Computed values

compound	space group	case	method	remark	result
aluminium nitride	-	pair made of Ge replacing Al and Zr replacing Al (Ge_Al–Zr_Al)	PBE0	-	transition level (+2/0) above Ev 4.27 eV; acceptor level (0/−1) above Ev 4.87 eV
digallium tetrabromide (101) surface	Pnna, orthorhombic	Ga-terminated, with Br beneath, from the bulk band edges	r2SCAN+rVV10	-	E_vac − E_VBM 6.46 eV
Ag2 Al2 S1 Se3 (001) surface	C2, monoclinic	Se-terminated, with Al beneath, from the bulk band edges	r²SCAN	-	E_vac − E_VBM 6.12 eV
C15 CaAl₂ (111) surface	-	terminated by a half-occupied layer of Ca, with Al beneath	r²SCAN	-	workfunction 3.17 eV
Ni4 Pt1 (121) surface	I4/m, tetragonal	Ni4 Pt1-terminated, with Ni4 Pt1 beneath	r²SCAN	-	displacement of surface nickel atoms away from the middle of the slab -0.03 Å; displacement of surface platinum atoms away from the middle of the slab 0.01 Å
MoS2	-	Ar migration by the interstitial mechanism, bulk 2H, charge 0	r²SCAN	r2SCAN's barrier changed by -0.35 eV from the smaller supercell to the larger, so it may not be converged in the cell's size; this method missed its lab check	activation energy for migration in the (0 0 1) plane 1.41 eV
UOI	C2/m	-	r2SCAN+rVV10	-	E_exf 13.0 meV/Å^2; E_exf 35 meV/atom; depth of the monolayer valence band maximum below the vacuum level 4.29 eV
Ga1 Mg8 (100) surface	I4/mmm, tetragonal	terminated by a half-occupied layer of Mg₂Ga, with 2 Mg beneath	r²SCAN	-	displacement of surface magnesium atoms away from the middle of the slab -0.06 Å; displacement of surface gallium atoms away from the middle of the slab -0.39 Å
K5 Mo4 Na3 O16	P1, triclinic	Na vacancy (V_Na), site 1a at 0.34 0.67 0.68	r2SCAN with HSE06 band edges	-	zero-phonon line for electron capture in charge state 0 4.11 eV; E_rel (e⁻ capture at q = 0) 2.50 eV; average phonon energy ⟨ħω⟩ for electron trapping at a defect of charge 0 44 meV; classical electron capture barrier for charge state 0 0.26 eV; PL peak position for radiative electron capture by the 0 charge state 1.61 eV; luminescence band width at 300 K for capture of an electron by the defect with charge 0 0.94 eV
fluorite calcium difluoride	-	pair made of Na replacing Ca and O replacing F (Na_Ca–O_F)	r²SCAN	the host may rearrange around Na_Ca–O_F(0); the host may rearrange around O_F(+1)	association energy ((Na_Ca-O_F)⁰ from Na_Ca⁻¹ + O_F⁺¹, positive if bound) 0.92 eV
Ag1 Ni1 S3 Sb1	P2₁2₁2₁, orthorhombic	F replacing S (F_S), site 4a at 0.16 0.12 0.91	r2SCAN with HSE06 band edges	-	luminescence band width at 300 K for capture of a hole by the defect with charge 0 0.25 eV
NbFeSb	F-43m	Te on Sb's site, in the growth that favours it most	r2SCAN with HSE06 band edges	-	formation energy at the VBM for charge state +1 -0.20 eV; formation energy at the VBM for charge state 0 1.06 eV
F2 Ni1 S6	C2/m, monoclinic	-	r2SCAN+rVV10	-	nearest-neighbour spacing d(S–S) 2.04 Å; shortest Ni–F distance 2.12 Å
Ba1 Ir1 Sr3 (100) surface	P2₁, monoclinic	Sr-terminated, with Ba beneath	r2SCAN+rVV10	-	surface energy σ 0.61 J/m²
discandium trisulfide (101̄) surface	C2/m, monoclinic	Sc₂S₃-terminated, with Sc₂S₃ beneath	r²SCAN	-	average surface stress (fxx + fyy)/2 (positive in tension) 1.0 N/m
chalcopyrite magnesium germanium diphosphide	-	Mg vacancy (V_Mg)	HSE	-	transition level (+4/+2) above Ev 0.08 eV; transition level (+4/+2) below Ec 2.03 eV; double donor level (+2/+1) above Ev 0.64 eV; double donor level (+2/+1) below Ec 1.47 eV; double acceptor level (−1/−2) above Ev 0.90 eV; double acceptor level (−1/−2) below Ec 1.21 eV